First-principles data

According to PBEsol, a substitutional Sb impurity at the Ge site (next to 4 Ge) in Ge3C (space group P3m1, No. 156) (1-in-27 replacement) has a near-Fermi-level density of states (DOS, window half-width ≈ 0.4 eV) of 0.238 states/eV per atom.

According to PBE, Mn substituting for Rh in RhCoAl2 (space group P4/mmm) (1 in 8) has a near-Fermi-level density of states (DOS, window half-width ≈ 0.4 eV) of 0.394 states/eV per atom.

At the PBE level, Zn substituting for Pt (next to 3 Ge, 3 Ni, 3 Pt and 1 Si) in Pt3Ni5Ge2Si2 (space group P3m1) (11.1% Zn) shows a near-Fermi-level density of states (DOS, window half-width ≈ 0.4 eV) of 0.378 states/eV per atom.

According to r2SCAN, Ti3CN2 (space group Immm, No. 71) has a near-Fermi-level density of states (DOS, window half-width ≈ 0.4 eV) of 0.333 states/eV per atom.

At the PBEsol level, a neutral Te vacancy defect in TlLi3Te3 (space group Pm-3m, No. 221) (cell size N_atoms = 28) (remark: doubtful) shows a near-Fermi-level density of states (DOS, window half-width ≈ 0.4 eV) of 0.203 states/eV per atom.

According to PBEsol, Ta2LaKO6 (space group Cmmm, No. 65) has a near-Fermi-level density of states (DOS, window half-width ≈ 0.4 eV) of 0.287 states/eV per atom.

At the PBEsol level, a neutral Se antisite on the Ni site in ullmannite-type NiSbSe (cell size N_atoms = 24) shows a near-Fermi-level density of states (DOS, window half-width ≈ 0.4 eV) of 0.443 states/eV per atom.

According to PBE, a neutral Si-on-Ti antisite (site 2 of 2) in Ti2SiGe (space group Pmmm) (32-atom cell) has a near-Fermi-level density of states (DOS, window half-width ≈ 0.4 eV) of 0.645 states/eV per atom.

According to LDA, a substitutional P impurity at the N site (site 3 of 3) in Zr6CN5 (space group P2/m, No. 10) (1-in-10 replacement) has a near-Fermi-level density of states (DOS, window half-width ≈ 0.4 eV) of 0.315 states/eV per atom.

At the PBE level, a substitutional Cd impurity at the Pb site in Sn2PbAu2Mg (space group R3m, No. 160) (1-in-4 replacement) shows a near-Fermi-level density of states (DOS, window half-width ≈ 0.4 eV) of 0.386 states/eV per atom.

According to r2SCAN, a substitutional Nb impurity at the vanadium site in WVN2 (space group Imm2, No. 44) (1-in-8 replacement) has a near-Fermi-level density of states (DOS, window half-width ≈ 0.4 eV) of 0.482 states/eV per atom.

At the PBEsol level, ordered Sn0.75Si1.25C (space group Pm, No. 6) shows a near-Fermi-level density of states (DOS, window half-width ≈ 0.4 eV) of 0.284 states/eV per atom.